Simulation summary

Crystal  Symmetry  Case  Functional  Remark  Result
alpha-quartz SiO2  P3221  Tc on Si's site, charge +2, spin 1/2, about C2 symmetry, nucleus: Si with 4 O at 1.58 to 1.73 Å, 3.26 Å from the atom with the most spin, mean of 2 alike  DD-PBE0 on HSE06 geometries  the isotropic part lacks core polarization  isotropic part of the ²⁹Si hyperfine tensor -8.43 MHz; ²⁹Si anisotropic hyperfine parameter b (with A∥ = a + 2b) -1.36 MHz
beta-trisilicon tetranitride  P63/m, no. 176  antisite silicon on the nitrogen sublattice, charge +2, spin 1/2, on the N site with 3 Si at a mean 1.73 Å, about C1 symmetry, nucleus: Si with 1 N at 1.88 Å and 3 Si at 2.21 to 2.33 Å, part of the defect and with the most spin  PBEsol on HSE06 geometries  the isotropic part lacks core polarization  isotropic part of the ²⁹Si hyperfine tensor -10.5 MHz; ²⁹Si anisotropic hyperfine parameter b (with A∥ = a + 2b) -52.6 MHz
clean NiAl(110) slab  -  N atom (bonded to 2 H and C, and to Al of the surface) of intact adsorbed tBuNH2, adsorbed at a surface density of 1.08 × 10¹⁴ per cm²  r²SCAN on r²SCAN+rVV10 geometries  -  Bader atomic charge q(N) in the electronic ground state -1.34 e; Bader charge of N with the core hole (hole charge included) -1.35 e; Bader electrons gained by the adsorbate upon core-hole creation (overestimates the charge transfer) 0.37
Ta monomer at an A step (square microfacet) on Co(0001)  -  -  transition-state theory on r²SCAN+rVV10 with RPBE's prefactor  this method missed its lab check on barriers  hop frequency per pathway along the bottom of the step at 25 °C 6.8e+07 s⁻¹; hop frequency per pathway along the bottom of the step at 100 °C 5.5e+08 s⁻¹; hop frequency per pathway along the bottom of the step at 250 °C 5.9e+09 s⁻¹; hop frequency per pathway along the bottom of the step at 400 °C 2.2e+10 s⁻¹
a-InGaO (In:Ga = 1:2)  -  O atom (bonded to 1 In and 2 Ga; 3.48 Å from the defect) at an O vacancy (charge 0; the missing O was bonded to 1 In and 3 Ga; nearest metals In at 1.8 Å, Ga at 1.9 Å, Ga at 2.3 Å, Ga at 2.3 Å and Ga at 3.2 Å)  r2SCAN  not checked against measurements; a learned potential made the glass; with the core hole its sign may differ  O 1s binding energy shift in the initial-state approximation, relative to the O mean in the pristine film -0.51 eV; initial-state ΔBE(O 1s) vs. the same atom without the defect 0.03 eV
gas-phase reaction BH2(NHMe) → BH + MeNH2  -  -  CCSD(T)//PBE0-D3(BJ)  not checked against measurements; the saddle lies below the separated products  one-step enthalpy of the transition state relative to the reactants at 298 K 443.0 kJ mol⁻¹
gas-phase reaction [Sc(iBu)3]2 → 2 Sc(iBu)3  -  -  a collision-limit estimate on ωB97M-V//PBE0-D3(BJ)  not checked against measurements  log10 of the upper limit to the high-pressure-limit rate constant (s⁻¹) at 200 °C 0.0; log10 of the upper limit to the high-pressure-limit rate constant (s⁻¹) at 300 °C 3.8; log10 of the upper limit to the high-pressure-limit rate constant (s⁻¹) at 400 °C 6.4
HfZrO4  Pc  Fe on Hf's site, polar orthorhombic phase, Hf and Zr in alternate (001) planes, charge -1, spin 5/2, about C1 symmetry, nucleus: O with 1 Hf at 2.02 Å, 1 Fe at 2.07 Å and 1 Zr at 2.12 Å, 2.07 Å from the atom with the most spin  HSE06  -  principal component of A(¹⁷O) with the smallest absolute value -7.74 MHz; intermediate-magnitude principal value of the ¹⁷O hyperfine tensor -8.98 MHz; oxygen-17 hyperfine interaction tensor eigenvalue farthest from zero -16.6 MHz; A_iso^core(¹⁷O) 2.61 MHz
amorphous 2:1:2 indium-gallium-zinc oxide  -  O atom (bonded to 2 In, 1 Ga and 1 Zn at 1.97 to 2.18 Å), pristine, quenched model 3  LAK on r²SCAN geometries  such values missed their lab check; a learned potential made the glass; the sign means little, as η is near 1  electric quadrupole coupling constant C_Q of the O-17 nucleus 1.98 MHz
gas-phase dissociative electron attachment e⁻ + Sb(SiMe3)3 → Sb(SiMe3)2 + SiMe3⁻  -  -  r²SCAN-D4//ωB97X-D3(BJ)  not checked against measurements  thermodynamic energy threshold E_thr at 0 K 1.87 eV
LuPdIn  P-62m, no. 189  -  HSE06  not checked against measurements  total Fermi surface area, summed over both spins 19.5 Å⁻²; vF (Fermi-surface average) 6.18 ×10⁵ m/s; g(EF), electronic density of states per atom at the Fermi level 0.571 states/(eV atom)
otherwise Cl-covered Ge(001) with a (2×1) reconstruction  -  reaction GeH4(g) → GeH3* + H* (dissociative adsorption) at the two atoms of one dimer (bare Ge and bare Ge), slab model with a 2.56 nm² lateral cell  transition-state theory on rev-vdW-DF2//r²SCAN+rVV10  r2SCAN+rVV10 missed its lab check on barriers  log10 of the reaction rate per free site in s⁻¹ from the gas at 1 Torr and 300 °C -0.6; log10 of the reaction rate per free site in s⁻¹ from the gas at 1 Torr and 400 °C 0.0; log10 of the reaction rate per free site in s⁻¹ from the gas at 1 Torr and 500 °C 0.5; log k (base 10, s⁻¹) referenced to the adsorbed state, T = 300 °C 4.1; log k (base 10, s⁻¹) referenced to the adsorbed state, T = 400 °C 5.4; log k (base 10, s⁻¹) referenced to the adsorbed state, T = 500 °C 6.4
Ca-Si co-doped h-BN-like AlN (16.7% Ca, 16.7% Si of cation sites), constrained to be planar  -  unstressed, disorder represented by a single Al32Ca8Si8N48 quasirandom cell  r²SCAN+rVV10  -  average effective coordination number of N 3.8; average bond length lav of N 1.932 angstrom
hydroxylated (-111) face of monoclinic-phase HfO2 bearing 2.3 terminal and 2.3 bridging OH groups per square nanometer  -  surface O atom (bonded to 3 Hf, and to Hf of the adsorbate; 1.3 Å below the adsorbate-free surface's top heavy atom) beside the adsorbed product of the step O-H* + Hf(OiPr)4 → O-Hf(OiPr)3* + iPrOH, adsorbed at a surface density of 0.76 × 10¹⁴ per cm²  r²SCAN ΔSCF on r²SCAN+rVV10 geometries  its lab check passed, but had no case like this; the product may have lower forms  O 1s binding energy (referenced to the vacuum level of the adsorbate-free surface, calibrated to one measured line) 535.21 eV; XPS chemical shift of O 1s from the substrate component 0.01 eV; O 1s CLS in the initial-state approximation, relative to the substrate peak -0.09 eV; final-state term of ΔEB(O 1s) relative to the substrate peak 0.10 eV
the aqueous cleavage of the Si-Cl bond of Si(SiH3)3-Cl (a cluster model of silicon after a halogen's etch) by HO2⁻ (keeping its O-O bond)  -  3 further explicit waters, etchant at 1 mol/L, associative path  ωB97M-V/C-PCM//B3LYP-D4  this method missed its lab check; rough, as its top isn't a saddle  activation free energy at 25 °C (largest rise from the reactants or any earlier minimum) 33.8 kJ mol⁻¹; base-10 logarithm of the per-bond Eyring rate in s⁻¹ at 25 °C and an etchant concentration of 1 mol L⁻¹ 6.9
Ni(111) surface reaction H* + Zn(C2H5)* → C2H6* + Zn*  -  -  rev-vdW-DF2  -  Zn–C distance in the transition state, breaking bond 2.17 angstrom; TS C···H distance (bond formation) 1.67 angstrom; rigid-slab imaginary frequency at the first-order saddle point, given as a positive number 1003 cm⁻¹; q_ads(TS), net Bader charge 0.32 e; zero-point energy contribution to the forward activation barrier -0.08 eV
homogeneous gas reaction in which WF6 and SiCl4 swap ligands to yield WClF5 and SiCl3F  -  -  r²SCAN-D4//ωB97X-D3(BJ)  not checked against measurements  ΔH‡ (298 K, singlet path, vs. separated reactants) 130.4 kJ mol⁻¹
a-GaZnO (Ga:Zn = 1:2)  -  O atom (bonded to 1 Ga and 2 Zn; 3.36 Å from the defect) at an O vacancy holding one H (charge -1; as H on metal; the missing O was bonded to 4 Zn; nearest metals Zn at 1.6 Å, Zn at 1.8 Å, Zn at 1.9 Å, Zn at 2.1 Å and Zn at 2.9 Å)  r2SCAN  not checked against measurements; a learned potential made the glass; it may ionize in a larger cell; metals trap two of the electrons, and in HSE06 such forms are almost never as stable as charge +1; without the cell's charged background, about 0.2 eV higher per unit of positive charge; with the core hole its sign may differ  O 1s binding energy shift in the initial-state approximation, relative to the O mean in the pristine film -0.29 eV; initial-state ΔBE(O 1s) vs. the same atom without the defect 0.20 eV
H/Si(001)-(2×1) (fully covered apart from the reacting sites)  -  band of the rock of SiH3 bonded to Ge (2 modes per cell) at the reacting site after the step Si2H6(g) → SiH3* + SiH3* (at neighbouring atoms of two dimers in one row (bare Si and bare Ge)), computational cell 2.4 nm² in area  PBEsol  the product may have lower forms  intensity-weighted average harmonic wavenumber 476 cm⁻¹
Mo (110), bare  -  full inhibitor layer of hexanethiol (bound by HexSH → C6H13* + S* + ½ H2), in-plane cell area 1.54 nm², areal density of 2.6 molecules/nm²  optB88-vdW//r²SCAN+rVV10  r2SCAN+rVV10 missed its lab check on layers' densities and losses; the first product reacted further; this form may be reached only by further steps  average ΔE of reaction per molecule -4.19 eV; ΔE_rxn for re-adsorbing the most weakly bound molecule -4.05 eV
free-standing (110)-cut membrane of rutile-structured GeO2 (P42/mnm) comprising 4 cationic layers  -  2×1 surface unit cell, area 36 Å², H2O adsorbed on both sides, 4 on each  PBEsol on r²SCAN+rVV10 geometries  the same calculation in r2SCAN+rVV10 missed its lab check  surface energy σ (mean of both faces, relative to the crystal and free H2O at 0 K) -0.91 J/m2; integral adsorption energy per H2O, starting from the uncovered film (negative for exothermic uptake) -1.067 eV
the gas-phase reaction AlMe2(OiPr) → AlMe2(OH) + propene  -  -  ωB97M(2)//PBE0-D3(BJ)  not checked against measurements  one-step enthalpy of the transition state relative to the reactants at 298 K 264.0 kJ mol⁻¹
IGZO  R3m, no. 160  substitutional niobium impurity at the gallium site, chemical potentials referenced to the elemental phases  HSE06  a hybrid suits this metal reservoir poorly; not checked against measurements  formation energy (EF = Eg/2) -3.25 eV; defect charge state q (EF at midgap) 2 e; formation energy (charge +2, Fermi level at VBM) -6.29 eV
Ca5Ge3  I4/mcm  r2SCAN structure  LAK + Boltzmann transport with a constant mean free path  not checked against measurements; the structure isn't fully relaxed; its Fermi surface is small, so slight doping could change this greatly  orbital contribution to the transverse MR ratio (3-axis avg., B·λ = 100 T·nm) 2.4 %; orbital contribution to the transverse MR ratio (3-axis avg., B·λ = 1000 T·nm) 120 %; longitudinal orbital MR ratio [ρ(B) − ρ(0)]/ρ(0) at Bℓ = 100 T nm, three-axis mean 0.49 %; longitudinal orbital MR ratio [ρ(B) − ρ(0)]/ρ(0) at Bℓ = 1000 T nm, three-axis mean 5.9 %